First-principles data

B2GP-PLYP-D3(BJ)//ωB97X-D3(BJ) predicts that the gas-phase ion-pair formation e⁻ + ZrCl(NH2)2 → ZrCl(NH2)⁺ + NH2⁻ + e⁻ (remark: not checked against measurements) has a thermochemical threshold energy at 0 K of 10.48 eV.
r²SCAN+rVV10 predicts that tricarbonyl(cycloheptatriene)molybdenum adsorbed on dimerized Si(100)-(2×1) surface saturated with one H atom per dimer atom (surface cell area 1.18 nm²) (remark: not checked against measurements) has a molecular adsorption energy (negative if bound) of -0.55 eV.